| Compound | Space group | Case | Method | WF [eV] |
|---|---|---|---|---|
| VPt4 | I4/m | (110) surface, 4.3 Å film | rMS-RPBEl | 5.28 |
| tetragonal Sn$_{2}$AlTi$_{5}$ | I4/mcm | (100) surface, 10.5 Å thick layer | MGGAC | 4.49 |
| trigonal In$_{2}$Ti$_{6}$O | P$\bar{3}$m1 | (10$\bar{1}$0) surface, 5.1 Å thick layer | DFT (PBEsol) | 4.16 |
| monoclinic AlSc$_{4}$YN$_{6}$ | C2/m | (100) surface, 14.2 Å thick layer | rev-vdW-DF2 | 3.38 |
| ScIrGa2 | P21/m | (001) surface, 4.8 Å film | r2SCAN+SOC | 4.06 |
| monoclinic BiAg$_{5}$Te$_{6}$ | C2/m | (010) surface, 12.4 Å thick layer | r2SCAN+SOC | 4.84 |
| Pt2GaSi | P21/m | (001) surface, 12.5 Å film | MS1 | 4.03 |
| Ti2GaC | R3m | (11-20) surface, 6.1 Å film | r2SCAN+SOC | 2.96 |
| tetragonal Ga$_{2}$Ni$_{5}$Si | I4/mmm | (100) surface, 5.4 Å thick layer | r2SCAN+rVV10 | 4.87 |
| tetragonal Ga$_{2}$NiV | P4/mmm | (110) surface, 7.7 Å thick layer | DFT-LDA | 4.72 |
| LaPt4Zn2Al | R-3m | (10-10) surface, 3.7 Å film | HSE06 hybrid DFT | 3.52 |
| tetragonal AuLa$_{2}$Ge | P4/mmm | (110) surface, 10.3 Å thick layer | HSE06 hybrid DFT | 3.36 |
| Y2ZrAs3 | I4/mmm | (110) surface, 11.3 Å film | HSE06 hybrid DFT | 3.47 |
| tetragonal NiRb$_{3}$O$_{2}$ | P4$_{2}$/mnm | (100) surface, 9.3 Å thick layer | r2SCAN meta-GGA | 2.05 |
| cubic Al$_{2}$Y$_{6}$N | Fm$\bar{3}$m | (111) surface, 5.5 Å thick layer | r2SCAN meta-GGA | 3.71 |
| TiZrHf$_{2}$Te$_{8}$ | - | ultrathin sheet | r2SCAN+SOC | 4.90 |